Simulation summary

| compound | space group | system | theory | work function Φ [eV] |
|---|---|---|---|---|
| WMoRu6 | P-3m1 | (10-11) surface, 8.3 Å film | DFT-PBEsol | 4.88 |